[transition-state theory on r²SCAN+rVV10] amorphous Al2O3 film surface with an areal OH density of 7.2/nm², reaction [CHO2]* + MoO2Cl2 → Cl* + [CHO2]MoO2Cl* at a full inhibitor layer of HCOOH (bound by HCOOH + OH* → CHO2* + H2O; 4.5 per nm²), in-plane cell area 1.11 nm², pressure of the gas 10 Pa (remark: not checked against measurements; an unconfirmed saddle; one patch of a glass that a learned potential made; other bonds change too; the product can fall back, so it assumes a further step that takes 1 s; the slab has a lower form; with estimated vibrations): log10(r_net / s⁻¹) per site at 250 °C, competing reactions neglected = -8.4, log10(r_net / s⁻¹) per site at 400 °C, competing reactions neglected = -9.7, log10(r_net / s⁻¹) per site at 550 °C, competing reactions neglected = -10.5
[transition-state theory on r²SCAN+rVV10] amorphous Si3N4 with 4.3 NH2 and 4.3 NH per nm², reaction N-H* + Ru(tmm)(CO)3 → N-Ru(CO)3(tmm·H)* (Ru(tmm)(CO)3 = tricarbonyl(trimethylenemethane)ruthenium) at a full inhibitor layer of acetic acid (bound by AcOH + NH2* → C2H3O2* + NH3; 4.3 per nm²), less one molecule per cell,, 1.16 nm² cell, gas at 10 Pa (remark: not checked against measurements; from a constrained structure, not a true saddle; its edge-sharing tetrahedra may be unusually reactive; one patch of a glass that a learned potential made; the product can fall back, so it assumes a further step that takes 1 s; the slab has a lower form; the true top may be higher; with estimated vibrations): log10(r_net / s⁻¹) per site at 150 °C, competing reactions neglected = -18.9, log10(r_net / s⁻¹) per site at 250 °C, competing reactions neglected = -17.9, log10(r_net / s⁻¹) per site at 350 °C, competing reactions neglected = -17.2
[transition-state theory on optB88-vdW//r²SCAN+rVV10] bare W(110), reaction Ru(EtCp)2 → C14H17Ru* + H* (by C-H scission; Ru(EtCp)2 = bis(ethylcyclopentadienyl)ruthenium) at a full inhibitor layer of butanethiol (bound by BuSH → C4H9* + S* + ½ H2; 2.7 per nm²), less one molecule per cell,, 1.48 nm² cell, gas at 10 Pa (remark: not checked against measurements; a spectator ligand has slipped on or left its metal; assumes that the H is carried off; no path to this product was searched; with estimated vibrations): log10(r_net / s⁻¹) per site at 150 °C, competing reactions neglected = -0.9, log10(r_net / s⁻¹) per site at 250 °C, competing reactions neglected = 1.7, log10(r_net / s⁻¹) per site at 350 °C, competing reactions neglected = 3.4
[transition-state theory on HSE06-D3(BJ)//r²SCAN+rVV10] amorphous SiO2 film surface with an areal OH density of 4.1/nm², reaction O-H* + WCl5 → O-WCl4* + HCl at a full inhibitor layer of acetic acid (bound by AcOH + OH* → C2H3O2* + H2O; 3.4 per nm²), in-plane cell area 1.45 nm², pressure of the gas 10 Pa (remark: not checked against measurements; one patch of a glass that a learned potential made; the slab has a lower form; with estimated vibrations): log10(r_net / s⁻¹) per site at 250 °C, competing reactions neglected = -15.0, log10(r_net / s⁻¹) per site at 400 °C, competing reactions neglected = -11.7, log10(r_net / s⁻¹) per site at 550 °C, competing reactions neglected = -9.6
[transition-state theory on rev-vdW-DF2//r²SCAN+rVV10] TiN(111) ending in a complete oxygen layer at the would-be nitrogen sites, with every third O atom bonded to H, reaction O-H* + MoO2Cl2 → O-MoOCl2(OH)*, in-plane cell area 0.93 nm², pressure of the gas 10 Pa (remark: this method missed its lab check on sticking probabilities; crowded by its periodic images; the adsorbed molecule is an ion; the product can fall back, so it assumes a further step that takes 1 s): log10(r_net / s⁻¹) per site at 150 °C, competing reactions neglected = -1.4, log10(r_net / s⁻¹) per site at 250 °C, competing reactions neglected = -3.7, log10(r_net / s⁻¹) per site at 350 °C, competing reactions neglected = -5.3, log10(r_net / s⁻¹) per site at 450 °C, competing reactions neglected = -6.4
[transition-state theory on optB88-vdW//r²SCAN+rVV10] bare Ru(0001), reaction HfCp(OMe)3 → Hf(C5H5)(OMe)2* + OMe* (HfCp(OMe)3 = (cyclopentadienyl)trimethoxohafnium) at a full inhibitor layer of butanethiol (bound by BuSH → C4H9S* + ½ H2; 5.7 per nm²), 1.57 nm² cell, gas at 10 Pa (remark: not checked against measurements; a structure isn't fully relaxed; from a constrained structure, not a true saddle; the final products' energy is unknown; with estimated vibrations): log10(r_net / s⁻¹) per site at 150 °C, competing reactions neglected = -75.2, log10(r_net / s⁻¹) per site at 250 °C, competing reactions neglected = -61.9, log10(r_net / s⁻¹) per site at 350 °C, competing reactions neglected = -52.8
[transition-state theory on ωB97M-V//r²SCAN+rVV10] amorphous HfO2 film surface with an areal OH density of 6.7/nm², reaction O-H* + HfCp(NMe2)3 → O-Hf(C5H5)(NMe2)2* + HNMe2 (HfCp(NMe2)3 = (cyclopentadienyl)tris(dimethylamido)hafnium) at a full inhibitor layer of acetylacetone (enol) (bound by Hacac + OH* → C5H7O2* + H2O; 3.3 per nm²), in-plane cell area 1.19 nm², pressure of the gas 10 Pa (remark: not checked against measurements; a higher saddle may lie on the way; a surface atom is drawn up, over an unknown barrier; an unconfirmed saddle; one patch of a glass that a learned potential made; with estimated vibrations): log10(r_net / s⁻¹) per site at 150 °C, competing reactions neglected = -26.8, log10(r_net / s⁻¹) per site at 250 °C, competing reactions neglected = -23.1, log10(r_net / s⁻¹) per site at 350 °C, competing reactions neglected = -20.5
[transition-state theory on optB88-vdW//r²SCAN+rVV10] clean Cu(111) surface, reaction Hf(OtBu)4 → C16H35HfO4* + H* (by C-H scission; Hf(OtBu)4 = tetrakis(tert-butoxo)hafnium) at a full inhibitor layer of acetylacetone (enol) (bound by Hacac → C5H7O2* + ½ H2; 2.7 per nm²), less one molecule per cell,, in-plane cell area 1.48 nm², pressure of the gas 10 Pa (remark: not checked against measurements; assumes that the H is carried off; the inhibitors move aside, over an unknown barrier; with estimated vibrations): log10(r_net / s⁻¹) per site at 150 °C, competing reactions neglected = -7.0, log10(r_net / s⁻¹) per site at 250 °C, competing reactions neglected = -6.8, log10(r_net / s⁻¹) per site at 350 °C, competing reactions neglected = -6.5